DFT results

At the r2SCAN meta-GGA level, orthorhombic TaW5 (Cmmm) (remark: without LO-TO splitting) shows a highest phonon wavenumber at q = 0 (without LO–TO splitting) of 220 cm^-1.